Computed values

We ran rev-vdW-DF2 on the reaction Ru(Me-amd)2(CO)* → Ru(Me-amd)2* + CO* on Al/Ru-terminated RuAl(110) (Me-amd: N,N'-dimethylacetamidinate) (remark: the saddle has no imaginary mode on a rigid slab; the barrier may be too low, as DFT didn't follow the whole path) and found that its r(Ru···C) of the scissile bond in the transition structure is 2.43 Å, its net adsorbate charge at the transition state from Bader analysis is -1.33 e and its ZPE correction to the forward barrier is -0.01 eV. We ran rev-vdW-DF2 on the reaction RuCp(CO)2* → Ru(CO)2* + (Cp)* on Ru(10-11) (remark: a much lower path may exist; DFT didn't follow the whole path) and found that its r(Ru···C) of the scissile bond in the transition structure is 2.16 Å, its rigid-slab imaginary frequency at the first-order saddle point, given as a positive number is 25 cm^-1, its net adsorbate charge at the transition state from Bader analysis is -0.89 e and its ZPE correction to the forward barrier is -0.11 eV.